First-principles data

Formula	Space group	System	Functional	Remark	Result
titanium vanadium oxide TiVO4	P-421m	-	PBE	-	density of states within about 0.4 eV of the Fermi level 0.376 states/eV per atom; spin polarisation near the Fermi level 92.32 %; largest spin moment on one atom 1.067 μB
ordered Mg0.5Cd0.5Cu2	I-4m2	-	r²SCAN+D3(BJ)	-	density of states within about 0.4 eV of the Fermi level 0.369 states/eV per atom
lithium yttrium aluminum silicide LiYAlSi2	Imm2	-	RPBE	-	density of states within about 0.4 eV of the Fermi level 0.465 states/eV per atom
nickel zinc antimonide NiZnSb	F-43m	Ag_Ni defect, 1 in 8	PBE	-	density of states within about 0.4 eV of the Fermi level 0.343 states/eV per atom
Hf2Zr2C3N	R-3m	Bi_Hf defect, 1 in 8	TPSS	-	density of states within about 0.4 eV of the Fermi level 0.138 states/eV per atom
Zr6CN5	Cmmm	-	r²SCAN+rVV10	-	density of states within about 0.4 eV of the Fermi level 0.283 states/eV per atom
CdSnGe2Te2	R3m	-	rev-vdW-DF2	-	density of states within about 0.4 eV of the Fermi level 0.285 states/eV per atom
Ta3In intermetallic	Fm-3m	-	PBE	-	density of states within about 0.4 eV of the Fermi level 0.806 states/eV per atom; Drude plasma energy (mean over directions) 2.349 eV; resistivity times mean free path, ρλ (mean over directions) 27.11 10⁻¹⁶ Ω m²
C15b Be5Au	-	Si_Be defect (6-fold site), 20% Si	r²SCAN+D3(BJ)	-	density of states within about 0.4 eV of the Fermi level 0.251 states/eV per atom
ThNi2B2C	Fmmm	-	AM05	-	density of states within about 0.4 eV of the Fermi level 0.519 states/eV per atom
ScNb2VB4	Amm2	-	r2SCAN	-	density of states within about 0.4 eV of the Fermi level 0.421 states/eV per atom
CSi7	Amm2	neutral Si vacancy (site 5 of 5), 32-atom cell	PBEsol	-	density of states within about 0.4 eV of the Fermi level 0.196 states/eV per atom
MoGeSi	I4mm	neutral Mo vacancy, 27-atom cell	LDA	-	density of states within about 0.4 eV of the Fermi level 0.183 states/eV per atom
titanium niobium carbide TiNbC2	R-3m	V_Nb⁰ defect, 28-atom cell	WC	-	density of states within about 0.4 eV of the Fermi level 0.281 states/eV per atom
NbWTi2O8	Cm	neutral W-on-Ti antisite (site 1 of 2), 36-atom cell	PBEsol	-	density of states within about 0.4 eV of the Fermi level 0.271 states/eV per atom
alpha′-Ag3In	Pm-3m	-	PBEsol	-	density of states within about 0.4 eV of the Fermi level 0.313 states/eV per atom
CrMo3C2N2	P-6m2	-	PBEsol	-	density of states within about 0.4 eV of the Fermi level 0.391 states/eV per atom
infinite-layer CaCuO2	-	-	PBE	-	density of states within about 0.4 eV of the Fermi level 0.188 states/eV per atom
TaMoS2Se2	P-6m2	Se_Ta⁰ defect, 24-atom cell	PBE	doubtful	density of states within about 0.4 eV of the Fermi level 0.232 states/eV per atom
TiTaCo6 intermetallic	P4/mmm	-	vdW-DF-cx	-	density of states within about 0.4 eV of the Fermi level 1.165 states/eV per atom
CoAu3Cu2Sn6 intermetallic	P-3m1	-	r2SCAN	-	density of states within about 0.4 eV of the Fermi level 0.406 states/eV per atom
Ti3SnS8	P-3m1	-	LDA	-	density of states within about 0.4 eV of the Fermi level 0.235 states/eV per atom
hafnium tungsten oxide HfWO4	P-1	-	vdW-DF-cx	-	density of states within about 0.4 eV of the Fermi level 0.471 states/eV per atom
TiNbGe4	F222	Ta substituting for Ti, 16.7% Ta	PBEsol	-	density of states within about 0.4 eV of the Fermi level 0.361 states/eV per atom